Computed values

compound, symmetry, method, static dielectric constant, expt.
CaCoSi2O6, C2/c, r2SCAN+U and HSE06, 8.4, "static permittivity 8.5 (monoclinic C2/c, ceramic, at 8-12 GHz, corrected for porosity)"